Computed values

wurtzite GaN with 4.17% Mg and 2.08% Nb on the cation sublattice, cell and ions relaxed to zero stress, single Ga<sub>45</sub>Mg<sub>2</sub>NbN<sub>48</sub> SQS cell; r2SCAN meta-GGA (remark: not checked against measurements); longitudinal acoustic velocity along c (open circuit) 7.98 km s⁻¹
wurtzite Al<sub>0.67</sub>Sc<sub>0.33</sub>N doped with Ca on 6.25% of cation sites and charge-compensated by vacancies on 2.08% of the N sites, cell and ions relaxed to zero stress, single Al<sub>29</sub>Sc<sub>16</sub>Ca<sub>3</sub>N<sub>47</sub> SQS cell; r2SCAN+rVV10; longitudinal acoustic velocity along c (open circuit) 8.66 km s⁻¹
wurtzite GaN with Be on 8.33% of the cation sites and Sn on 8.33% of the cation sites, stress-free, one quasi-random Ga40Be4Sn4N48 cell; DFT-LDA (remark: not checked against measurements); longitudinal acoustic velocity along c (open circuit) 7.94 km s⁻¹
wurtzite AlN with Gd on 8.33% of the cation sites, stress-free, one quasi-random Al44Gd4N48 cell; r2SCAN+rVV10; longitudinal acoustic velocity along c (open circuit) 9.61 km s⁻¹
wurtzite-structure Al<sub>0.75</sub>Sc<sub>0.25</sub>N with 8.33% of its cation sites occupied by Ga, (0001) thin film under -1% biaxial strain, one quasirandom Al<sub>32</sub>Sc<sub>12</sub>Ga<sub>4</sub>N<sub>48</sub> supercell; r2SCAN+rVV10 (remark: not checked against measurements); longitudinal acoustic velocity along c (open circuit) 9.29 km s⁻¹
wurtzite-structure GaN with 16.7% of its cation sites occupied by Sb, cell and ions relaxed to zero stress, single Ga<sub>40</sub>Sb<sub>8</sub>N<sub>48</sub> SQS cell; r2SCAN meta-GGA (remark: not checked against measurements; the gap is narrow, which makes responses unsure); longitudinal acoustic velocity along c (open circuit) 6.96 km s⁻¹
wurtzite GaN with Gd on 25% of the cation sites, stress-free, one quasi-random Ga36Gd12N48 cell; HSE06 hybrid DFT (remark: not checked against measurements); longitudinal acoustic velocity along c (open circuit) 6.33 km s⁻¹
wurtzite Al0.75Sc0.25N with Ca on 4.17% of the cation sites and Zr on 4.17% of the cation sites, stress-free, one quasi-random Al32Sc12Zr2Ca2N48 cell; DFT-LDA; longitudinal acoustic velocity along c (open circuit) 8.59 km s⁻¹
wurtzite-structure ZnO with 4.17% of its cation sites occupied by Sr, cell and ions relaxed to zero stress, single Zn<sub>46</sub>Sr<sub>2</sub>O<sub>48</sub> SQS cell; DFT-LDA (remark: not checked against measurements); longitudinal acoustic velocity along c (open circuit) 6.38 km s⁻¹
wurtzite-structure Zn<sub>0.67</sub>Mg<sub>0.33</sub>O with 8.33% of its cation sites occupied by Be, cell and ions relaxed to zero stress, single Zn<sub>28</sub>Mg<sub>16</sub>Be<sub>4</sub>O<sub>48</sub> SQS cell; DFT (PBEsol) (remark: not checked against measurements); longitudinal acoustic velocity along c (open circuit) 6.90 km s⁻¹
wurtzite-structure AlN with 8.33% of its cation sites occupied by Er, cell and ions relaxed to zero stress, single Al<sub>44</sub>Er<sub>4</sub>N<sub>48</sub> SQS cell; r2SCAN meta-GGA; longitudinal acoustic velocity along c (open circuit) 9.48 km s⁻¹
wurtzite GaN with Zr on 6.25% of the cation sites and compensating vacancies on 2.08% of the cation sites, stress-free, one quasi-random Ga44Zr3N48 cell; r2SCAN+rVV10 (remark: not checked against measurements); longitudinal acoustic velocity along c (open circuit) 7.71 km s⁻¹
wurtzite Zn0.67Mg0.33O with Y on 8.33% of the cation sites and compensating vacancies on 4.17% of the cation sites, stress-free, one quasi-random Zn26Mg16Y4O48 cell; DFT (PBEsol) (remark: not checked against measurements); longitudinal acoustic velocity along c (open circuit) 6.24 km s⁻¹
wurtzite AlN with Zn on 12.5% of the cation sites and Hf on 12.5% of the cation sites, stress-free, one quasi-random Al36Zn6Hf6N48 cell; DFT (PBEsol); longitudinal acoustic velocity along c (open circuit) 7.78 km s⁻¹
wurtzite GaN with 4.17% Zn and 4.17% Si on the cation sublattice, cell and ions relaxed to zero stress, single Ga<sub>44</sub>Zn<sub>2</sub>Si<sub>2</sub>N<sub>48</sub> SQS cell; DFT-LDA (remark: not checked against measurements); longitudinal acoustic velocity along c (open circuit) 8.20 km s⁻¹
wurtzite-structure GaN with 25% of its cation sites occupied by La, cell and ions relaxed to zero stress, single Ga<sub>36</sub>La<sub>12</sub>N<sub>48</sub> SQS cell; r2SCAN+rVV10 (remark: not checked against measurements); longitudinal acoustic velocity along c (open circuit) 6.35 km s⁻¹
wurtzite AlN with Li on 4.17% of the cation sites and Si on 8.33% of the cation sites, stress-free, one quasi-random Al42Si4Li2N48 cell; HSE06 hybrid DFT; longitudinal acoustic velocity along c (open circuit) 11.08 km s⁻¹
wurtzite-structure ZnO with 8.33% of its cation sites occupied by Be, (0001) thin film under -1% biaxial strain, one quasirandom Zn<sub>44</sub>Be<sub>4</sub>O<sub>48</sub> supercell; r2SCAN+rVV10 (remark: not checked against measurements); longitudinal acoustic velocity along c (open circuit) 6.87 km s⁻¹
Hf-substituted wurtzite AlN (cation-site fraction 6.25%) with compensating cation vacancies (cation-site fraction 2.08%), cell and ions relaxed to zero stress, single Al<sub>44</sub>Hf<sub>3</sub>N<sub>48</sub> SQS cell; DFT (PBEsol); longitudinal acoustic velocity along c (open circuit) 9.27 km s⁻¹
wurtzite GaN with Sc on 50% of the cation sites, with the dopants filling adjacent basal planes in turn, stress-free, Ga24Sc24N48 cell; r2SCAN+rVV10 (remark: not checked against measurements); longitudinal acoustic velocity along c (open circuit) 7.46 km s⁻¹
wurtzite GaN with 25% Be and 25% Sn on the cation sublattice, cell and ions relaxed to zero stress, single Ga<sub>24</sub>Be<sub>12</sub>Sn<sub>12</sub>N<sub>48</sub> SQS cell; r2SCAN+rVV10 (remark: not checked against measurements); longitudinal acoustic velocity along c (open circuit) 7.60 km s⁻¹
wurtzite Al0.75Sc0.25N with Ca on 4.17% of the cation sites and Si on 4.17% of the cation sites, stress-free, one quasi-random Al32Sc12Si2Ca2N48 cell; DFT (PBEsol); longitudinal acoustic velocity along c (open circuit) 8.92 km s⁻¹
wurtzite Al<sub>0.75</sub>Sc<sub>0.25</sub>N with 4.17% Ca and 4.17% Hf on the cation sublattice, cell and ions relaxed to zero stress, single Al<sub>32</sub>Sc<sub>12</sub>Hf<sub>2</sub>Ca<sub>2</sub>N<sub>48</sub> SQS cell; DFT-LDA; longitudinal acoustic velocity along c (open circuit) 8.30 km s⁻¹
wurtzite AlN with Y on 33.3% of the cation sites, (0001) film at -1% biaxial strain, one quasi-random Al32Y16N48 cell; DFT (PBEsol) (remark: not checked against measurements); longitudinal acoustic velocity along c (open circuit) 7.84 km s⁻¹